We ran PBE0-D3(BJ)//ωB97X-D3(BJ) on the gas-phase dissociative electron attachment e⁻ + MoEtCl → MoCl⁻ + C2H5 (remark: not checked against measurements; a ground state's spin is unsure) and found that its 0 K thermochemical threshold energy is 1.31 eV.
When an In atom (bonded to 4 O and 1 H; to 5 O without the defect; 2.17 Å from the defect) at an O vacancy holding one H (charge +1; as H on metal; the missing O was bonded to 3 In and 1 Zn; nearest metals Zn at 1.9 Å, In at 2.2 Å, In at 2.4 Å, In at 2.6 Å and In at 3.5 Å) in amorphous oxide with a metal composition of In:Ga:Zn = 2:1:1 is calculated with DFT (r2SCAN) (remark: not checked against measurements; a learned potential made the glass; without the cell's charged background, about 0.2 eV higher per unit of positive charge; with the core hole its sign may differ), the initial-state In 1s core-level binding energy shift relative to the In average in the defect-free film is 0.51 eV and the initial-state chemical shift of the In 1s XPS binding energy from the same atom's defect-free value is 0.24 eV.
When an isolated system of one neutral rubidium atom and one neutral platinum atom (most stable electronic state found) is calculated with scalar-relativistic r2SCAN, the E(HOMO) at a distance of 1.4 Å is -3.26 eV, the E(HOMO) at a distance of 1.5 Å is -3.33 eV, the E(HOMO) at a distance of 1.6 Å is -3.42 eV, the E(HOMO) at a distance of 1.8 Å is -3.67 eV, the E(HOMO) at a distance of 2 Å is -3.97 eV and the E(HOMO) at a distance of 2.2 Å is -4.18 eV.
We ran hybrid DFT (HSE06) on an N vacancy with added 2 F near the interface of Al2O3 on GaN(0001) (d = 1.5 Å into GaN, interface 1: Ga-polar GaN(0001)/Al2O3) (remark: one site in one model) and found that its net spin polarization N↑ − N↓ in charge state +1 is 0.00 μ_B.
When an isolated HfO2(101) slab of 8 cation layers cleaved from the bulk polar orthorhombic Pmn21 phase (indexed using lattice constants 3.4 × 5.1 × 3.8 Å, uncoated, each face named for its polarity prior to relaxation) is calculated with HSE06 on r2SCAN+rVV10 geometries (remark: not checked against measurements; the film left that phase as it relaxed, and what it became depends on the search), the slab energy in excess of the bulk crystal divided by the total area of both surfaces is 1.485 J/m², the total energy relative to the bulk m-phase (P21/c) is 438.3 meV per cation and the vacuum level difference between the polar faces (positive minus negative) is 0.13 eV.
When gaseous Ga(NH2) (name: amidogallium) is calculated with binary-encounter-Bethe (BEB) theory on Hartree-Fock orbitals with an ωB97M-V threshold (remark: not checked against measurements), the total electron impact ionisation cross-section at 70 eV is 5.89 Å², the total electron impact ionisation cross-section at 100 eV is 5.70 Å², the total electron impact ionisation cross-section at 200 eV is 4.63 Å², the total electron impact ionisation cross-section at 500 eV is 2.90 Å² and the total electron impact ionisation cross-section at 1000 eV is 1.85 Å².
When wurtzite Al0.75Sc0.25N doped with 8.33% Y on the cation sites (no applied stress, one quasirandom Al32Sc12Y4N48 supercell, single-domain homogeneous reversal by way of the h-BN-type structure) is calculated with r2SCAN+rVV10 (remark: not checked against measurements), the polarisation switching barrier is 124.5 meV per formula unit and the energy of the switched state referenced to the as-built state, dopants staying on the same sites is 14.6 meV per formula unit.
We ran r2SCAN molecular dynamics on one impact of a neutral 25 eV Ar atom on (100)-oriented silicon with 13.5 × 10¹⁴ fluorine atoms/cm² added to its bare p(2×2) asymmetric-dimer surface (incident along the normal, aimed at a point 0.1 Å from the middle of the widest gap between the top atoms, on a line that passes 1.44 Å from F 0.5 Å below the top and 0.89 Å from Si 3.5 Å below the top, slab at 0 K, depths below the host's highest atom, negative above it) (remark: one trajectory, not a mean) and found that its projectile kinetic energy Ek at time 38.7 fs is 17.67 eV, its projectile kinetic energy Ek at time 46.1 fs is 13.40 eV, its projectile kinetic energy Ek at time 55.5 fs is 4.86 eV, its projectile kinetic energy Ek at time 181.6 fs is 0.20 eV, its projectile kinetic energy Ek at time 358.5 fs is 1.23 eV and its projectile kinetic energy Ek at time 469.5 fs is 0.33 eV.
We ran HSE06 (partly with r2SCAN force constants) + T-matrix and Boltzmann transport on the H interstitial (H_i) in InAs (charge state +1, free-carrier scattering neglected, defect concentration 1 × 10²⁰ cm⁻³) (remark: the same calculation in r2SCAN missed its lab check on dopants that give free carriers; the defect's scattering is probably a little low; rough, as an atom is too loosely held to be harmonic) and found that its mean defect scattering rate of 0.5 THz phonons is 0.25 ns⁻¹, its mean defect scattering rate of 1 THz phonons is 17 ns⁻¹, its mean defect scattering rate of 1.5 THz phonons is 48 ns⁻¹ and its mean defect scattering rate of 2 THz phonons is 29 ns⁻¹.
When O* on clean NiO(100) (adsorbate density 0.73 nm^-2) is calculated with r2SCAN+rVV10 (remark: no Hubbard U), the deformation energy of the substrate is 0.43 eV, the interaction term of the adsorption energy, with adsorbate and surface in their deformed geometries is -2.73 eV, the nonlocal dispersion component of E_ads is -0.07 eV, the ZPE change on adsorption is 0.06 eV and the highest-frequency harmonic mode of the adsorbate is 734 cm⁻¹.
We ran PBEsol + defect scattering theory on B at the Si position (B_Si) in ZrSi2 (space group #63) (4c Si position, closest atom Si at 2.60 Å) (remark: not checked against measurements) and found that its average residual resistivity per at.% over crystal directions, dilute limit is 2.11 μΩ cm per at.%.
We ran DFT (r2SCAN) on GaN (P63mc) with Mg on 6.25% of the Ga sites (2.7×10²¹ cm⁻³) (periodic array of neutral dopants, at the undoped r2SCAN lattice, no spin-orbit coupling) (remark: the same calculation in HSE06 missed its lab check) and found that its Burstein–Moss shift of the undoped host at the same hole concentration in the rigid-band approximation is 0.492 eV, its optical mass m_opt of the pristine host in the rigid-band approximation (RBA) at equivalent hole doping is 1.44 m₀ and its unscreened plasma energy of the undoped host in the rigid-band approximation at the same hole concentration is 1.62 eV.